Simulation summary

crystal; system; functional; remark; result
Si(100)-(2×1), with one Cl on each dimer atom; methoxo(methyl)bis(methylcyclopentadienyl)hafnium adsorbed, 1.18 nm² cell, gas at 10 Pa; transition-state theory on r2SCAN+rVV10; not checked against measurements; log10 of the equilibrium fractional coverage by the intact molecule at 250 °C, ignoring reactions -9.4
bare Ru(0001); "tricarbonyl(trimethylenemethane)ruthenium adsorbed on a full inhibitor layer of 1,2-ethanedithiol (bound by ethanedithiol → C2H5S2* + ½ H2; 3.2 per nm²), 1.57 nm² cell, gas at 10 Pa"; transition-state theory on r2SCAN+rVV10; "not checked against measurements; with estimated vibrations"; log10 of the equilibrium fractional coverage by the intact molecule at 250 °C, ignoring reactions -9.9
(-111) facet of monoclinic HfO2 bearing 2.3 terminal and 2.3 bridging hydroxyl (OH) groups per square nanometer; "tetrakis(dimethylamido)hafnium adsorbed on a full inhibitor layer of (dimethylamino)trimethylsilane (bound by SiMe3(NMe2) + H* → SiC3H9* + C2H7N; 3.1 per nm²), less one molecule per cell,, A = 1.31 nm², P = 10 Pa"; transition-state theory on HSE06-D3(BJ)//r2SCAN+rVV10; "not checked against measurements; the reference layer relaxed to a lower form; with estimated vibrations"; log10 of the equilibrium fractional coverage by the intact molecule at 250 °C, ignoring reactions -8.0
native cobalt oxide, modelled as wurtzite CoO(0001) with 5.7 bridging OH/nm²; "tricarbonyl(trimethylenemethane)ruthenium adsorbed on a full inhibitor layer of (dimethylamino)trimethylsilane (bound by SiMe3(NMe2) + H* → SiC3H9* + C2H7N; 2.8 per nm²), less one molecule per cell,, A = 1.40 nm², P = 10 Pa"; transition-state theory on rev-vdW-DF2//r2SCAN+rVV10; "not checked against measurements; this method nearly closes the oxide's gap; with estimated vibrations"; log10 of the equilibrium fractional coverage by the intact molecule at 250 °C, ignoring reactions -8.3
a-Al2O3 with a surface OH coverage of 7.2 per nm²; "MoO2Cl2 adsorbed on a full inhibitor layer of butylsilane (bound by SiH3(nBu) + H* → SiC4H11* + H2; 2.7 per nm²), A = 1.11 nm², P = 10 Pa"; transition-state theory on r2SCAN+rVV10; "not checked against measurements; one patch of a glass that a learned potential made; the slab has a lower form; with estimated vibrations"; log10 of the equilibrium fractional coverage by the intact molecule at 400 °C, ignoring reactions -8.3
amorphous Si3N4 with surface densities of 4.3 NH2 and 4.3 NH per nm²; bis(cyclopentadienyl)nickel adsorbed, A = 1.16 nm², P = 10 Pa; transition-state theory on HSE06-D3(BJ)//r2SCAN+rVV10; "not checked against measurements; one patch of a glass that a learned potential made; the slab has a lower form"; log10 of the equilibrium fractional coverage by the intact molecule at 250 °C, ignoring reactions -5.8
methylated amorphous SiO2 (a model of SiOCH), with 2.8 Si-CH3 and 1.4 OH per nm²; dicobalt hexacarbonyl tert-butylacetylene adsorbed, 1.45 nm² cell, gas at 10 Pa; transition-state theory on r2SCAN+rVV10; "not checked against measurements; one patch of a glass that a learned potential made; the slab may have a lower form"; log10 of the equilibrium fractional coverage by the intact molecule at 250 °C, ignoring reactions -8.2
clean (110) surface of molybdenum; "MoCl5 adsorbed on a full inhibitor layer of 1-hexene (bound by BuCHCH2 → BuCHCH2*; 3.3 per nm²), A = 1.54 nm², P = 10 Pa"; transition-state theory on r2SCAN+rVV10; "not checked against measurements; the adsorbed precursor has a lower state, perhaps behind a barrier; with estimated vibrations"; log10 of the equilibrium fractional coverage by the intact molecule at 400 °C, ignoring reactions 0.0
clean (110) surface of tungsten; "tetrakis(dimethylamido)hafnium adsorbed on a full inhibitor layer of butyltrihydroxysilane (bound by Si(nBu)(OH)3 → SiC4H11O3* + ½ H2; 5.4 per nm²), A = 1.48 nm², P = 10 Pa"; transition-state theory on optB88-vdW//r2SCAN+rVV10; "not checked against measurements; with estimated vibrations"; log10 of the equilibrium fractional coverage by the intact molecule at 250 °C, ignoring reactions -8.6
clean (111) surface of copper; "HfCl4 adsorbed on a full inhibitor layer of pyridine (bound by pyridine → C5H4N* + ½ H2; 4.7 per nm²), less one molecule per cell,, A = 1.48 nm², P = 10 Pa"; transition-state theory on rev-vdW-DF2//r2SCAN+rVV10; "not checked against measurements; it binds more strongly between the inhibitors; rates may be too high at low temperature; with estimated vibrations"; log10 of the equilibrium fractional coverage by the intact molecule at 250 °C, ignoring reactions -7.5
clean (0001) surface of cobalt; "dicarbonyl(cyclopentadienyl)cobalt adsorbed on a full inhibitor layer of acetylacetone (enol) (bound by Hacac → C5H7O2* + ½ H2; 2.7 per nm²), A = 1.47 nm², P = 10 Pa"; transition-state theory on optB88-vdW//r2SCAN+rVV10; "not checked against measurements; with estimated vibrations"; log10 of the equilibrium fractional coverage by the intact molecule at 250 °C, ignoring reactions -7.7
clean (001) surface of C54-TiSi2; "MoO2Cl2 adsorbed on a full inhibitor layer of bis(dimethylamino)dimethylsilane (bound by SiMe2(NMe2)2 → SiC4H12N* + C2H6N*; 1.3 per nm²), A = 1.57 nm², P = 10 Pa"; transition-state theory on optB88-vdW//r2SCAN+rVV10; "not checked against measurements; the slab has a lower form; with estimated vibrations"; log10 of the equilibrium fractional coverage by the intact molecule at 400 °C, ignoring reactions 0.0
clean (111) surface of platinum; "MoO2Cl2 adsorbed on a full inhibitor layer of butanal (bound by butanal → C4H7O* + ½ H2; 5.4 per nm²), A = 1.67 nm², P = 10 Pa"; transition-state theory on rev-vdW-DF2//r2SCAN+rVV10; "not checked against measurements; the reference layer relaxed to a lower form; with estimated vibrations"; log10 of the equilibrium fractional coverage by the intact molecule at 400 °C, ignoring reactions -10.8
hydroxylated wurtzite ZnO(0001), with 5.6 bridging OH per nm²; "MoO2Cl2 adsorbed on a full inhibitor layer of (dimethylamino)trimethylsilane (bound by SiMe3(NMe2) + H* → SiC3H9* + C2H7N; 2.8 per nm²), 1.44 nm² cell, gas at 10 Pa"; transition-state theory on optB88-vdW//r2SCAN+rVV10; "not checked against measurements; the polar slab has an unscreened field; with estimated vibrations"; log10 of the equilibrium fractional coverage by the intact molecule at 400 °C, ignoring reactions -10.6
bare TiN(100); "trihydrido(trimethylamine)aluminium adsorbed on a full inhibitor layer of butanethiol (bound by BuSH → C4H9S* + ½ H2; 5.6 per nm²), less one molecule per cell,, 1.78 nm² cell, gas at 10 Pa"; transition-state theory on rev-vdW-DF2//r2SCAN+rVV10; "not checked against measurements; its electronic state is in doubt; the adsorbed precursor has a lower state, perhaps behind a barrier; the reference layer relaxed to a lower form; with estimated vibrations"; log10 of the equilibrium fractional coverage by the intact molecule at 250 °C, ignoring reactions -9.7
clean CoSi2(111) surface with Si-Co-Si trilayer termination; "HfCl4 adsorbed on a full inhibitor layer of butanethiol (bound by BuSH → C4H9S* + H*; 3.6 per nm²), A = 1.10 nm², P = 10 Pa"; transition-state theory on r2SCAN+rVV10; "not checked against measurements; with estimated vibrations"; log10 of the equilibrium fractional coverage by the intact molecule at 250 °C, ignoring reactions -9.1
amorphous Ta2O5, 4.7 OH per nm², after the RuCpEt(CO)2 reaction O-H* + RuCpEt(CO)2 → O-Ru(C5H5)(CO)2* + C2H6; H2 adsorbed, A = 1.27 nm², P = 10 Pa; transition-state theory on HSE06-D3(BJ)//r2SCAN+rVV10; "not checked against measurements; one patch of a glass that a learned potential made; the slab has a lower form"; log10 of the equilibrium fractional coverage by the intact molecule at 250 °C, ignoring reactions -7.7
bare (010) surface plane of NiSi (Pnma indexing, shortest cell edge along b); "MoO2Cl2 adsorbed on a full inhibitor layer of (dimethylamino)trimethylsilane (bound by SiMe3(NMe2) → SiC5H14N* + ½ H2; 0.9 per nm²), A = 1.13 nm², P = 10 Pa"; transition-state theory on rev-vdW-DF2//r2SCAN+rVV10; "not checked against measurements; the slab has a lower form; with estimated vibrations"; log10 of the equilibrium fractional coverage by the intact molecule at 400 °C, ignoring reactions 0.0
hydroxylated rutile SnO2(110), with 4.7 terminal OH and 4.7 bridging OH per nm²; "bis(ethylcyclopentadienyl)ruthenium adsorbed on a full inhibitor layer of (dimethylamino)trimethylsilane (bound by SiMe3(NMe2) + H* → SiC3H9* + C2H7N; 2.3 per nm²), A = 1.29 nm², P = 10 Pa"; transition-state theory on r2SCAN+rVV10; "not checked against measurements; sensitive to the slab's thickness; with estimated vibrations"; log10 of the equilibrium fractional coverage by the intact molecule at 250 °C, ignoring reactions -10.2